With GGA-PBEsol, we obtain for a neutral V_Mn center in Mn₃Hf₂Ge in R3̄m, #166 (24 atoms per supercell) (remark: doubtful: the cells may be in different spin or electronic states, so their differences needn't come from the stated change) a spin polarization near the Fermi level of 2.31 %, a cell spin magnetic moment of 1.474 μB and a maximum site-projected spin moment of 1.082 μB.

With GGA-PBEsol, we obtain for an Al_Fe center in cubic strontium ferrate(IV) (1 out of 8) (remark: doubtful) a spin polarization near the Fermi level of -37.52 %.

With r²SCAN, we obtain for a neutral V_Cr center (14-fold site) in Cr₈N in P4₂/mnm, #136 (36 atoms per supercell) (remark: doubtful) a spin polarization near the Fermi level of -12.69 %, a cell spin magnetic moment of 3.539 μB and a maximum site-projected spin moment of 2.276 μB.

Calculations on PuSrO₄ in R3̄m, #166 with r²SCAN (remark: doubtful) yield a spin polarization near the Fermi level of 99.98 %.

With HISS, we obtain for the (101̄1) Mn₇Zr₆ surface in R3̄m, #166 (thickness t = 8.4 Å) a spin polarization near the Fermi level of -16.18 % and a maximum site-projected spin moment of 3.915 μB.

Calculations on the (110) surface of Mn2ZnGa in Fm-3m (8.3 Å film) with r²SCAN (remark: doubtful) yield a spin polarization near the Fermi level of -30.64 %.

Calculations on Ca4RuO6 in R-3c with GGA-PBEsol yield a spin polarization near the Fermi level of -75.24 % and a maximum site-projected spin moment of 1.344 μB.

Calculations on a Zn_Ni center in CuNi₃S₈ in R3̄, #148 (1 out of 6) with GAM (remark: doubtful) yield a spin polarization near the Fermi level of -12.20 %, a cell spin magnetic moment of 3.454 μB and a maximum site-projected spin moment of 0.798 μB.

With HISS, we obtain for a Cr_Au center in δ-SnAu in P6₃/mmc, #194 (1 out of 16) a spin polarization near the Fermi level of -5.36 % and a maximum site-projected spin moment of 4.104 μB.

Calculations on the (110) V₂Ti₂ZrN₅ surface in I4/mmm, #139 (thickness t = 6.4 Å) with vdW-DF-cx (remark: doubtful) yield a spin polarization near the Fermi level of 23.39 %.

Calculations on Ga₂FeRu₄Mn in P4/mmm, #123 with GGA-PBEsol (remark: doubtful: the average over energy may be far from the value at the Fermi level itself, and can even change the other way) yield a spin polarization near the Fermi level of 43.66 %.

With GGA-PBEsol, we obtain for the (100) MnCoCaGe₂ surface in I4̄m2, #119 (thickness t = 5.9 Å) (remark: doubtful) a spin polarization near the Fermi level of -13.47 %.

Calculations on Ce₂Br₅ in P2₁/m, #11 with GGA-PBEsol (remark: doubtful: differences from other cells or methods may come from unequal k-meshes, smearings or other settings) yield a spin polarization near the Fermi level of 92.37 %.

Calculations on AlCo₃ in I4/mmm, #139 with GGA-PBEsol yield a spin polarization near the Fermi level of -63.57 %, a GH of 74.35 GPa, a VRH Young's modulus of 198.9 GPa, a maximum site-projected spin moment of 1.706 μB, a Hill-averaged Poisson ratio of 0.337 and a polycrystalline longitudinal sound velocity of 6.269 km s⁻¹.

Calculations on Cl substituting for F in MgVF6 in R-3 (1 in 24) with GGA-PBEsol yield a spin polarization near the Fermi level of 99.47 %, a cell spin magnetic moment of 4 μB and a maximum site-projected spin moment of 0.856 μB.

Calculations on the (0001) Sn₂V surface in P6₂22, #180 (thickness t = 4.9 Å) with GGA-PBEsol yield a spin polarization near the Fermi level of 38.36 % and a maximum site-projected spin moment of 2.456 μB.

Calculations on Ba3ScTi2O9 in P-3m1 with PBEsol+U (remark: doubtful) yield a spin polarization near the Fermi level of -17.25 %.

Calculations on a neutral Hf_Pd center (site 2 of 5) in Pd₁₄MnHf in P4/mmm, #123 (32 atoms per supercell) with GGA-PBEsol yield a spin polarization near the Fermi level of -0.09 %, a cell spin magnetic moment of 8.574 μB and a maximum site-projected spin moment of 3.853 μB.

With LDA (VWN), we obtain for Heusler FeCo₂Si (remark: doubtful) a spin polarization near the Fermi level of -65.81 %.

With r²SCAN, we obtain for MnZnFe4O8 in F-43m a spin polarization near the Fermi level of 40.00 % and a maximum site-projected spin moment of 4.212 μB.

With GGA-PBEsol, we obtain for a neutral O vacancy (next to 2 Ni and 1 Te) in Ag3Ni3TeO8 in C2/m (30-atom cell) (remark: doubtful: the average over energy may be far from the value at the Fermi level itself, and can even change the other way) a spin polarization near the Fermi level of 47.41 %.

With GGA-PBEsol, we obtain for the (110) TlEr surface in Pm3̄m, #221 (thickness t = 5.3 Å) a spin polarization near the Fermi level of -84.28 % and a maximum site-projected spin moment of 2.355 μB.

With HSE, we obtain for the (110) surface of Fe2CoPtNi2 in P4mm (5.5 Å film) (remark: doubtful) a spin polarization near the Fermi level of -14.02 %.

With rVV10, we obtain for a thin (0001)-oriented layer of cobalt(III) selenide (approx. thickness 10 Å, Fe instead of the outermost Co) a spin polarization near the Fermi level of -14.00 %.